Computed values

TaPt2B in P4/nmm
functional: r²SCAN
mass density: 17.56 g/cm³
energy relative to competing phases: 320 meV/atom
cohesive energy (E_coh): 6.78 eV per atom
density of states at the Fermi energy: 0.40 per eV per atom

Cs8Cu6MnF30 in Fm-3m
functional: r²SCAN+U
remark: the magnetic order is undecided
magnetic moment: 0.1 Bohr magnetons per atom

Co₂Be₉Ge in P-4m2
functional: r²SCAN
bulk modulus B: 160 GPa

BiGaO₃ in R3c
functional: r²SCAN
mass density: 8.95 g/cm³
energy relative to competing phases: 51 meV/atom
cohesive energy (E_coh): 4.38 eV per atom

Ca₃Zn₃Sc₂S₉ in C2/c
functional: r²SCAN
mass density: 3.19 g/cm³
energy relative to competing phases: 132 meV/atom
cohesive energy (E_coh): 4.39 eV per atom

cubic ZrC
functional: r²SCAN
magnetic moment: 0.0 Bohr magnetons per atom

Ta4Nb2Mn7H3 in R32
functional: r²SCAN
mass density: 10.34 g/cm³
energy relative to competing phases: 50 meV/atom
cohesive energy (E_coh): 4.74 eV per atom
density of states at the Fermi energy: 0.58 per eV per atom

CuGaMoO₅ in Pca2₁
functional: r²SCAN
mass density: 5.73 g/cm³
energy relative to competing phases: 33 meV/atom
cohesive energy (E_coh): 5.08 eV per atom

Bi2Sc4Se9 in C2/m
functional: r²SCAN+rVV10
atomic volume: 27 Å³ per atom

TiPtCu₂ in P4₂/mnm
functional: r²SCAN
mass density: 11.41 g/cm³
energy relative to competing phases: -26 meV/atom
cohesive energy (E_coh): 5.08 eV per atom
density of states at the Fermi energy: 0.29 per eV per atom

AgCrVO₄ in Pnma
functional: r²SCAN+U
mass density: 6.24 g/cm³
energy relative to competing phases: 119 meV/atom

Ag₃GaSiO₅ in Cc
functional: r²SCAN
magnetic moment: 0.0 Bohr magnetons per atom

AlHfO₂(BO₃) in P-1
functional: r²SCAN
atomic volume: 10 Å³ per atom

Co₂RuBe₃ in C2/m
functional: r²SCAN
atomic volume: 10 Å³ per atom

La₄As₃ in I-43d, (321) facet
functional: r²SCAN
E_surf: 0.9 J/m2

ZrSi₂N₄ in P2₁
functional: r²SCAN
enthalpy of formation: -1.3 eV per atom